Sc$_5$Ga$_2$Bi in I4/mcm / r2SCAN / magnetization 0.13 T / electron spin polarisation at ε$_F$ 71 %
Tl3PaV2Te6 in C2/m / r²SCAN+rVV10 / magnetization 0.19 T